PbCu2Te3 in Imm2 | r2SCAN+rVV10 | volume: 29.2 Å³ per atom
NaCaSc3Te6 in C2, (001) surface | r2SCAN+rVV10 (remark: may be polar) | E_surf: 1.00 J/m2